Simulation summary

With GFN1-xTB (tight binding), we obtain for diamond-cubic Ge in Fd-3m a shear modulus (Hill average) of 32.58 GPa, a Young's modulus (Hill average) of 84.52 GPa, an elastic constant C11 of 103.7 GPa, an elastic constant C12 of 52.20 GPa, an elastic constant C44 of 38.12 GPa and a Poisson's ratio (Hill average) of 0.297. In the lab, it shows a shear modulus of 54.6 GPa, a Young's modulus of 131.1 GPa (298 K), a C11 of 128.53 GPa (single crystal, 293 K, high purity), a C12 of 48.26 GPa (diamond, single crystal, 298 K, adiabatic), a C44 of 67 GPa (cubic, single crystal, 298 K, adiabatic) and a Poisson's ratio of 0.26 (diamond, 300 K).
With PET-OMat-S (machine-learned potential), we obtain for double perovskite Cs2AgAsBr6 a shear modulus (Hill average) of 8.50 GPa, a Young's modulus (Hill average) of 22.77 GPa, an elastic constant C11 of 32.98 GPa, an elastic constant C12 of 18.89 GPa, an elastic constant C44 of 9.64 GPa and a Poisson's ratio (Hill average) of 0.339.
With PBE+D3(BJ), we obtain for InTe in C2/m a shear modulus (Hill average) of 17.36 GPa, a Young's modulus (Hill average) of 43.94 GPa and a Poisson's ratio (Hill average) of 0.265.
Calculations on monoclinic cadmium copper oxide CdCu3O4 in Pm, No. 6 with MACE-MPA-0 (machine-learned potential) yield a shear modulus (Hill average) of 14.70 GPa and a Young's modulus (Hill average) of 41.14 GPa.
With SevenNet-l3i5 (machine-learned potential), we obtain for monoclinic zirconium palladium platinum silicide Zr4PdPt3Si4 in Pm, No. 6 a shear modulus (Hill average) of 59.09 GPa, a Young's modulus (Hill average) of 159.3 GPa, a Poisson's ratio (Hill average) of 0.348, a longitudinal speed of sound in a polycrystal of 5.104 km/s, a transverse speed of sound in a polycrystal of 2.465 km/s and an elastic Debye temperature of 323.2 K.
Calculations on orthorhombic TaMoGeSi3 in Amm2, No. 38 with PET-OMat-S (machine-learned potential) yield a shear modulus (Hill average) of 137.8 GPa and a Young's modulus (Hill average) of 328.4 GPa.
Calculations on CoF2 in P42/mnm (on the lattice of MnF2) with SevenNet-l3i5 (machine-learned potential) yield a shear modulus (Hill average) of 19.88 GPa, a Young's modulus (Hill average) of 50.62 GPa, a Poisson's ratio (Hill average) of 0.274, a longitudinal speed of sound in a polycrystal of 4.048 km/s, a transverse speed of sound in a polycrystal of 2.260 km/s and an elastic Debye temperature of 312.4 K. Experimentally, unstrained CoF2 (rutile, P42/mnm) has a shear modulus of 39.22 GPa (298 K, Hill average from single-crystal elastic constants, resonance), a Poisson's ratio of 0.347 (298 K, Hill average from single-crystal elastic constants, ultrasonic pulse), a longitudinal speed of sound of 5.916 km/s (298 K, isotropic Hill average from single-crystal elastic constants, ultrasonic pulse), a transverse speed of sound of 2.922 km/s (298 K, isotropic Hill average from single-crystal elastic constants, resonance) and a Debye temperature of 422.5 K (298 K, from elastic constants, from Hill average sound velocities at room temperature, ultrasonic pulse).
With GFN1-xTB (tight binding), we obtain for w-BN a shear modulus (Hill average) of 361.2 GPa, a Young's modulus (Hill average) of 827.1 GPa, an energy relative to the P-6m2 structure of -92.61 meV/atom, a Poisson's ratio (Hill average) of 0.145 and a Vickers hardness (empirical estimate) of 54.53 GPa. Experiment gives it a Knoop hardness of 3400 kgf/mm² (wurtzite). Experiment gives BN (cubic, F-43m) a shear modulus of 405 GPa (polycrystal, 298 K, binderless sintered, grain size 2-12 um) and a Poisson's ratio of 0.15. Experiment gives BN (phase not stated) a Young's modulus of 85.5 GPa (ceramic, 298 K, parallel to grain).
With MACE-MPA-0 (machine-learned potential), we obtain for monoclinic ordered NbAs0.125P0.875 in C2, No. 5 a shear modulus (Hill average) of 106.4 GPa and a Young's modulus (Hill average) of 271.3 GPa.
Calculations on trigonal In3P2As in P3m1, No. 156 with DFT-PBEsol yield a shear modulus (Hill average) of 30.36 GPa, a Young's modulus (Hill average) of 78.46 GPa, an elastic constant C11 of 110.1 GPa, an elastic constant C12 of 42.73 GPa, an elastic constant C13 of 35.69 GPa and an elastic constant C33 of 117.3 GPa.
Calculations on cubic PbTiO3 with PET-MAD-S 1.6 (machine-learned potential) yield a shear modulus (Hill average) of 96.76 GPa, a Young's modulus (Hill average) of 245.3 GPa, an elastic constant C11 of 294.5 GPa, an elastic constant C12 of 116.7 GPa and an elastic constant C44 of 102.4 GPa. Experiment gives it a C11 of 234 GPa (cubic paraelectric, 783 K) and a C44 of 62 GPa (cubic paraelectric, 783 K). Experiment gives PbTiO3 (P4mm) a Young's modulus of 81 GPa (298 K).
With PET-MAD-S 1.6 (machine-learned potential), we obtain for orthorhombic NbNF in Cmmm, No. 65 a shear modulus (Hill average) of 74.93 GPa and a Young's modulus (Hill average) of 198.3 GPa.
Calculations on tetragonal CuAsTe2 in P-4m2, No. 115 with PET-OMat-S (machine-learned potential) yield a shear modulus (Hill average) of 6.45 GPa, a Young's modulus (Hill average) of 18.28 GPa, an elastic constant C11 of 79.42 GPa, an elastic constant C12 of 58.98 GPa, an elastic constant C13 of 28.41 GPa and an elastic constant C33 of 26.75 GPa.
With MACE-MPA-0 (machine-learned potential), we obtain for trigonal In3PAsSb in P3m1, No. 156 a shear modulus (Hill average) of 18.84 GPa, a Young's modulus (Hill average) of 50.13 GPa, an elastic constant C11 of 80.51 GPa, an elastic constant C12 of 36.32 GPa, an elastic constant C13 of 31.36 GPa and an elastic constant C33 of 84.80 GPa.
With PET-MAD-S 1.6 (machine-learned potential), we obtain for trigonal Cd3Hg3Se2Te4 in P3m1, No. 156 a shear modulus (Hill average) of 12.96 GPa, a Young's modulus (Hill average) of 35.14 GPa, an elastic constant C11 of 61.89 GPa, an elastic constant C12 of 31.59 GPa, an elastic constant C13 of 27.86 GPa and an elastic constant C33 of 68.49 GPa.
Calculations on Al3Co in Pm-3m with PET-OMat-S (machine-learned potential) yield a shear modulus (Hill average) of 61.93 GPa, a Young's modulus (Hill average) of 160.8 GPa, an elastic constant C11 of 210.2 GPa, an elastic constant C12 of 93.61 GPa, an elastic constant C44 of 64.48 GPa and a Poisson's ratio (Hill average) of 0.298.
Calculations on Zn3TeO6 in R3 with MACE-MPA-0 (machine-learned potential) yield a shear modulus (Hill average) of 38.47 GPa, a Young's modulus (Hill average) of 105.9 GPa, an elastic constant C11 of 246.7 GPa, an elastic constant C12 of 141.3 GPa, an elastic constant C13 of 86.38 GPa and an elastic constant C33 of 196.1 GPa.
With PBE+D3(BJ), we obtain for zinc-blende AlN a shear modulus (Hill average) of 123.3 GPa, a Young's modulus (Hill average) of 305.9 GPa, an elastic constant C11 of 286.2 GPa, an elastic constant C12 of 151.5 GPa and an elastic constant C44 of 184.6 GPa. Experimentally, AlN (P63mc) has a shear modulus of 126 GPa (ceramic, hot-pressed) and a Young's modulus of 310 GPa (ceramic, 99.8% pure).
Calculations on monoclinic ordered Hf0.5Ti2.5CN in C2, No. 5 with GFN1-xTB (tight binding) yield a shear modulus (Hill average) of 69.21 GPa, a Young's modulus (Hill average) of 185.4 GPa, a Poisson's ratio (Hill average) of 0.340, a longitudinal speed of sound in a polycrystal of 6.546 km/s, a transverse speed of sound in a polycrystal of 3.225 km/s and an elastic Debye temperature of 474.5 K.
Calculations on CuAu-ordered In0.5Ga0.5P with DFT-PBE yield a shear modulus (Hill average) of 39.15 GPa, a Young's modulus (Hill average) of 98.26 GPa, an elastic constant C11 of 125.7 GPa, an elastic constant C12 of 24.49 GPa and an elastic constant C13 of 49.09 GPa.
With PET-OMAD-S (machine-learned potential), we obtain for rhombohedral titanium vanadium molybdenum carbide TiVMoC2 in R3m, No. 160 a shear modulus (Hill average) of 102.6 GPa, a Young's modulus (Hill average) of 267.8 GPa, an elastic constant C11 of 424.6 GPa, an elastic constant C12 of 113.8 GPa, an elastic constant C13 of 147.2 GPa and an elastic constant C33 of 392.3 GPa.
Calculations on hexagonal Sn in P63/mmc, No. 194 with DFT (LDA) yield a shear modulus (Hill average) of 27.83 GPa, a Young's modulus (Hill average) of 69.47 GPa, an elastic constant C11 of 85.79 GPa, an elastic constant C12 of 29.13 GPa, an elastic constant C13 of 21.85 GPa and an elastic constant C33 of 96.79 GPa. As measured, Sn (I41/amd) has a shear modulus of 20 GPa and a Young's modulus of 55 GPa (298 K).
With DFT-PBEsol, we obtain for rhombohedral lithium vanadium niobium oxide Li2VNbO6 in R-3, No. 148 a shear modulus (Hill average) of 103.3 GPa, a Young's modulus (Hill average) of 252.0 GPa, an elastic constant C11 of 288.2 GPa, an elastic constant C12 of 58.19 GPa and an elastic constant C13 of 91.59 GPa.
With MACE-MPA-0 (machine-learned potential), we obtain for In2BP2As in Imm2 a shear modulus (Hill average) of 26.68 GPa, a Young's modulus (Hill average) of 70.62 GPa, a Poisson's ratio (Hill average) of 0.324, a Vickers hardness (empirical estimate) of 4.028 GPa, a longitudinal speed of sound in a polycrystal of 4.643 km/s and a transverse speed of sound in a polycrystal of 2.371 km/s.
Calculations on trigonal tin zinc sulfide Sn2ZnS3 in P-3m1, No. 164 with PET-OMAD-S (machine-learned potential) yield a shear modulus (Hill average) of 24.03 GPa, a Young's modulus (Hill average) of 64.51 GPa, an elastic constant C11 of 87.10 GPa, an elastic constant C12 of 53.82 GPa, an elastic constant C13 of 53.93 GPa and an elastic constant C33 of 122.9 GPa.
Calculations on Ga4PN3 in P-43m (on the lattice of Ga4AsN3) with GFN1-xTB (tight binding) yield a shear modulus (Hill average) of 44.79 GPa, a Young's modulus (Hill average) of 114.3 GPa, an elastic constant C11 of 127.7 GPa, an elastic constant C12 of 64.06 GPa and an elastic constant C44 of 56.30 GPa.
Calculations on wurtzite AlP in P63mc, No. 186 with PET-OMat-S (machine-learned potential) yield a shear modulus (Hill average) of 46.33 GPa, a Young's modulus (Hill average) of 117.2 GPa, an elastic constant C11 of 150.8 GPa, an elastic constant C12 of 59.42 GPa, an elastic constant C13 of 39.01 GPa and an elastic constant C33 of 171.6 GPa.
With MACE-MPA-0 (machine-learned potential), we obtain for tetragonal Ti-Ir-Al compound TiIr2Al in P4/mmm, No. 123 a shear modulus (Hill average) of 94.80 GPa, a Young's modulus (Hill average) of 253.7 GPa, an elastic constant C11 of 381.0 GPa, an elastic constant C12 of 198.6 GPa, an elastic constant C13 of 218.0 GPa and an elastic constant C33 of 322.3 GPa.
Calculations on Hg2SeTe in P3m1 (on the lattice of Cd2SeTe) with PET-OMat-S (machine-learned potential) yield a shear modulus (Hill average) of 12.63 GPa, a Young's modulus (Hill average) of 34.37 GPa, an elastic constant C11 of 59.47 GPa, an elastic constant C12 of 35.86 GPa, an elastic constant C13 of 27.58 GPa and an elastic constant C33 of 68.28 GPa.
Calculations on rhombohedral PbCdSeTe in R3m, No. 160 with DFT (LDA) yield a shear modulus (Hill average) of 25.00 GPa, a Young's modulus (Hill average) of 65.85 GPa, an elastic constant C11 of 93.79 GPa, an elastic constant C12 of 42.10 GPa, an elastic constant C13 of 46.91 GPa and an elastic constant C33 of 80.79 GPa.
Calculations on tetragonal ordered SnSe0.2Te0.8 in I4/mmm, No. 139 with DFT-PBEsol yield a shear modulus (Hill average) of 28.63 GPa, a Young's modulus (Hill average) of 71.71 GPa, an elastic constant C11 of 84.87 GPa, an elastic constant C12 of 55.68 GPa, an elastic constant C13 of 4.82 GPa and an elastic constant C33 of 134.0 GPa.
Calculations on Janus SnSSe in P3m1 with optB88-vdW yield a shear modulus (Hill average) of 19.07 GPa, a Young's modulus (Hill average) of 48.22 GPa, an elastic constant C11 of 102.5 GPa, an elastic constant C12 of 29.04 GPa and an elastic constant C13 of 17.69 GPa.